## non-crystalline InGaZnO₄ formed by cooling at 3 kelvin per picosecond, O atom (neighbours Zn at 1.91 Å (which has 4 O), Zn at 1.97 Å (4 O), In at 2.08 Å (5 O), In at 2.56 Å (6 O)), defect-free quenched configuration #2, spectral broadening 1 eV, measured ZnO peak used as the energy calibration standard
LAK with a full core hole on r2SCAN geometries results
remark: not checked against measurements; a learned potential made the glass
O K-edge XANES peak height (absolute cross section, peak 1 of 3): 0.84 Mb
O K-edge absorption cross section at the 2nd of 3 peaks: 0.61 Mb
photoabsorption cross-section σ at the 3rd of 3 O K-edge peaks: 0.64 Mb